Crystal, Symmetry, Theory, Mean bond length between the Ca site and its 20 nearest neighbours [angstrom]
Ca-Zr-Al compound CaZrAl8, "C2/m, No. 12", r²SCAN, 3.608